First-principles data

The (110) facet of CrMo2W in P4/mmm, tetragonal (8.7 Å thick film) was studied in DFT-PBEsol, where its vacuum work function equals 4.75 eV.